First-principles data

Task: estimate the PET-MAD-S 1.6 (machine-learned potential) result for CaCu2Sn2 (C2/m) (on the lattice of SrCu2Sn2).
Answer: lowest zone-center optical phonon frequency (negative if imaginary) 75.30 cm⁻¹

Task: estimate the MACE-MPA-0 (machine-learned potential) result for B2 AuMg (Pm-3m, #221) ((001)-plane biaxial strain: +0.75%).
Answer: lowest zone-center optical phonon frequency (negative if imaginary) 180.9 cm⁻¹

Q: What does MACE-MPA-0 (machine-learned potential) give for CaCoS2O8 (C2/m, #12)?
A: The lowest zone-center optical phonon frequency (negative if imaginary) is 43.31 cm⁻¹.

Q: What does DFT-r2SCAN give for SbGa3N3As (Cm, #8)?
A: The lowest zone-center optical phonon frequency (negative if imaginary) is 75.19 cm⁻¹.

Q: What does PET-OMat-S (machine-learned potential) give for YHfPt4Ge2 (P-6m2, #187)?
A: The lowest zone-center optical phonon frequency (negative if imaginary) is 59.25 cm⁻¹.

Q: What does DFT-r2SCAN give for Sr2LaTaO6 (R-3, #148) (same cell size and shape as Ca2LaTaO6)?
A: The lowest zone-center optical phonon frequency (negative if imaginary) is 10.68 cm⁻¹.

Q: What does DFT-HSE06 give for Si5C (P3m1, #156) ((0001)-plane biaxial strain: +0.8%)?
A: The lowest zone-center optical phonon frequency (negative if imaginary) is 108.8 cm⁻¹.

Q: What does MACE-MPA-0 (machine-learned potential) give for Li2MgCdSb2 (P-4m2, #115)?
A: The lowest zone-center optical phonon frequency (negative if imaginary) is 49.15 cm⁻¹.

Q: What does SevenNet-l3i5 (machine-learned potential) give for TaNb2Ru2N5 (P3m1, #156)?
A: The lowest zone-center optical phonon frequency (negative if imaginary) is -153.8 cm⁻¹.

Task: estimate the DFT-r2SCAN result for AuAgIn (F-43m, #216).
Answer: lowest zone-center optical phonon frequency (negative if imaginary) 104.6 cm⁻¹

Q: What does DFT-HSE06 give for Rb2AsF5 (I4mm, #107)?
A: The lowest zone-center optical phonon frequency (negative if imaginary) is 54.02 cm⁻¹.

Q: What does DFT-PBEsol give for Be3ZnSe4 (P-43m, #215) (pressurized to 10 GPa)?
A: The lowest zone-center optical phonon frequency (negative if imaginary) is 92.61 cm⁻¹.

Task: estimate the DFT-PBEsol result for AlNiCu (P4mm, #99).
Answer: lowest zone-center optical phonon frequency (negative if imaginary) 125.6 cm⁻¹

Task: estimate the r2SCAN+D3(BJ) result for alpha-nitrogen (N) (pressurized to 1 GPa) (remark: doubtful: the result may have an error that comes from the set-up or the analysis).
Answer: lowest zone-center optical phonon frequency (negative if imaginary) 30.35 cm⁻¹

Q: What does DFT-r2SCAN give for TaRuNiCu (Pmmm, #47) ((001)-plane biaxial strain: -2.4%)?
A: The lowest zone-center optical phonon frequency (negative if imaginary) is 137.6 cm⁻¹.

Task: estimate the DFT-r2SCAN result for Ta2Ge (I4/mmm, #139).
Answer: lowest zone-center optical phonon frequency (negative if imaginary) 167.6 cm⁻¹